Computed values

Formula	Case	Method	Remark	Overall reaction energy per atom removed [eV]
adsorbate-free β-Ga₂O₃(010)	reaction Ga* + 3 HCl(g) + DME(g) → Ga vacancy holding 3 H + GaCl3(DME)(g) (DME = 1,2-dimethoxyethane) at a top Ga atom (originally bonded to 3 O), 1.37 nm² slab cell	ωB97M-V//r2SCAN+rVV10	not checked against measurements; the surface is metastable, as it has a lower form	-5.02